Simulation summary

We ran r2SCAN on LaY₄Au (P4/mmm) and found that its N(E) within ~0.2 eV of E_F is 1.545 states/eV per atom, its directionally averaged bare plasma frequency is 3.469 eV, its unscreened plasma energy in the basal plane is 3.584 eV, its Drude plasma frequency for light polarized along c is 3.228 eV, its ρ × λ (directional average) is 13.89 10⁻¹⁶ Ω m² and its basal-plane ρλ is 13.62 10⁻¹⁶ Ω m².
When LaInSi₂ (P-3m1) is calculated with PBEsol, the N(E) within ~0.2 eV of E_F is 0.290 states/eV per atom.
We ran LDA on WCo₃Si₄ (R3) and found that its N(E) within ~0.2 eV of E_F is 0.725 states/eV per atom.
When MoSi2-type Zr₂Pd is calculated with r2SCAN, the N(E) within ~0.2 eV of E_F is 0.644 states/eV per atom and the average band velocity magnitude at E_F is 4.476 10⁵ m/s.